Simulation summary

- rhodochrosite (MnCO3) (space group R-3c): GGA-PBEsol electron effective mass 1.42 mₑ
- anatase (titanium dioxide): GFN1-xTB (tight binding) (remark: doubtful) electron effective mass 1.04 mₑ; vs experiment: electron mass 1 m_e (anatase, approximate)
- rhombohedral BiInTe₃ (space group #160): HISS+SOC electron effective mass 0.19 mₑ
- cubic xenon (space group #229), P = 2 GPa: HSE06+D3 electron effective mass 0.34 mₑ
- monoclinic gallium antimonate (space group #12), strained +1.5% in shear between [010] and [001]: r²SCAN electron effective mass 0.25 mₑ
- Ge₂Bi₂Se₅, sheet: r²SCAN electron effective mass 0.13 mₑ
- rhombohedral Sr₂BiI (space group #166): GGA-PBEsol (remark: doubtful) electron effective mass 0.35 mₑ
- C32H30O8S2 (space group P-1): HSE06+D3(BJ) (remark: doubtful: the result may have an error that comes from the set-up or the analysis) electron effective mass 3.90 mₑ
- layered hexagonal MgMoN₂, +1% strain along [112̄0], no Poisson relaxation: GGA-PBEsol electron effective mass 0.59 mₑ
- rhombohedral PbZn₆Te₇ (space group #160): GGA-PBEsol electron effective mass 0.86 mₑ
- trigonal Li₂Ti₇Nb₆O₃₀ (space group #143), [11̄00] axis strained uniaxially by -4.5%: SCAN+rVV10 electron effective mass 3.12 mₑ
- tetragonal sodium hexafluorotantalate (space group #132), strained +2.25% in shear between [001] and [110]: HSE06 (remark: doubtful) electron effective mass 6.44 mₑ